Calculated properties

Q: What does r2SCAN with HSE06 band edges give for K on Ba's site in BaMg(CO3)2 [R-3c] (remark: further charges may be stable)?
A: The (0/1-) charge transition level above the VBM is 1.49 eV and the (0/1-) charge transition level below the CBM is 4.79 eV.

Q: What does r2SCAN with HSE06 band edges give for Pt on Ca's site in Ca2Pt3O8 [R-3m] (in equilibrium with the phases into which the crystal would decompose) (remark: further charges may be stable)?
A: The defect formation energy ΔH_D,q (q = +1, E_F = E_V) is 2.03 eV, the defect formation energy ΔH_D,q (q = 0, E_F = E_V) is 1.91 eV and the defect formation energy ΔH_D,q (q = -1, E_F = E_V) is 4.94 eV.

Task: estimate the r2SCAN+rVV10 with HSE06 band edges result for cadmium on the magnesium site (CdMg) in monoclinic MgCd2Te3 [No. 9] (at the chemical potential limit most favorable to the defect).
Answer: formation energy ΔE_f with the Fermi level at the center of the bandgap -0.02 eV

Q: What does r2SCAN meta-GGA give for orthorhombic InV2O5 (001) [No. 63] (terminated by half a layer of InO, with O beneath)?
A: The workfunction is 5.09 eV.

Task: estimate the HSE06 hybrid DFT result for the (11-20) surface of ZnP2N4 [R-3] (ending in ZnP2 over 6 N, from the bulk band edges).
Answer: E_vac − E_CBM 1.21 eV

Task: estimate the r2SCAN meta-GGA result for a neutral vacancy on the fluorine sublattice (VF) in tetragonal Cs2HgF4 [No. 139] (4e site (0, 0, 0.15), under F-rich conditions).
Answer: ΔE_f 4.07 eV

Q: What does HSE06 hybrid DFT give for cesium on the terbium site (CsTb) in orthorhombic CsTbZnSe3 [No. 63] (remark: further charges may be stable; 4f levels left out)?
A: The (0/2-) charge transition level above the VBM is 1.01 eV and the (0/2-) charge transition level below the CBM is 1.97 eV.

Q: What does r2SCAN with HSE06 band edges give for La on Ba's site in BaSi4O9 [P321]?
A: The no. of unpaired electrons for defect charge +1 is 0.00 and the no. of unpaired electrons for defect charge 0 is 1.

Task: estimate the HSE06 hybrid DFT result for monoclinic manganese metavanadate (001) (O-terminated, with V beneath, from the bulk band edges).
Answer: E_vac − E_CBM 4.13 eV

Task: estimate the r2SCAN meta-GGA result for a random solid solution of BN1−xPx (x = 0.031) [No. 216].
Answer: mixing enthalpy 79.6 meV per atom, solid-solution interaction parameter W 5.335 eV per shared site, density ρ 3.48 g/cm^3 and relative volume deviation from Vegard's law 0.4 %

Q: What does r2SCAN meta-GGA give for orthorhombic LaAgIn2 (010) [No. 63] (Ag-terminated, with 2 In beneath)?
A: The workfunction is 4.16 eV.

Q: What does r2SCAN+rVV10 with HSE06 band edges give for a tin self-interstitial (Sn_i) in rhombohedral tin disulfide (SnS2) [No. 166] (remark: further charges may be stable)?
A: The ZPL energy for hole capture by the +2 charge state is 1.46 eV, the Franck–Condon shift for hole capture at charge +2 is 0.40 eV, the mean phonon energy of the q → q + 1 hole-capture transition with q = +2 is 27 meV, the lower bound on the Huang–Rhys factor S for hole capture in charge state +2 is 15.0, the classical barrier ΔE_b for non-radiative hole capture in the +2 charge state is 0.70 eV and the emission peak energy for radiative hole capture in charge state +2 is 1.06 eV.